Crystal & Symmetry & Theory & Remark & Result \\
\hline
PbSiAs2 & I-42d, No. 122 & HSE06 & doubtful: it includes the strain energy of another functional's geometry & formation enthalpy 0.01 eV/atom \\
Ir2FeCr & P2/m, No. 10 & OFR2 & doubtful & calculated bandgap 0.00 eV \\
VTi4C2N3 & R3m, No. 160 & r2SCAN & - & electronic DOS in a window of about ±0.2 eV centered on the Fermi energy 0.328 states/eV per atom \\
Mo2SnSe4Te2 & Cm, No. 8 & HISS & - & electronic DOS in a window of about ±0.2 eV centered on the Fermi energy 0.217 states/eV per atom \\